## Fe₃CoN₄ in #215, (001)-plane biaxial strain: +1%
PBEsol+DMFT results
maximum dynamically screened moment of a d shell in the paramagnetic state: 0.285 μB
maximum short-time (τ = 0) d-shell moment: 1.847 μB
effective mass enhancement: 1.430

## VMoS₄ in #12
PBEsol+DMFT results
maximum dynamically screened moment of a d shell in the paramagnetic state: 0.300 μB
maximum short-time (τ = 0) d-shell moment: 1.806 μB
effective mass enhancement: 1.249

## MnFe₂PtNi₂ in #47
PBEsol+DMFT results
maximum dynamically screened moment of a d shell in the paramagnetic state: 3.332 μB
maximum short-time (τ = 0) d-shell moment: 3.546 μB

## TaVSSe3 in P3m1
PBEsol+DMFT results
maximum dynamically screened moment of a d shell in the paramagnetic state: 0.658 μB
maximum short-time (τ = 0) d-shell moment: 1.968 μB
effective mass enhancement: 1.473